DFT results

crystal	symmetry	case	functional	calculated largest energy gap near the Fermi level [eV]	calculated electronic gap between occupied and empty levels [eV]
Hf3S4Se2	-	neutral selenium vacancy (V_Se) in a sheet, 27-atom supercell	DFT (PBEsol)	1.255	0.000
ordered Hf0.25Zr0.75O2	#38	-	DFT (PBEsol)	4.125	4.125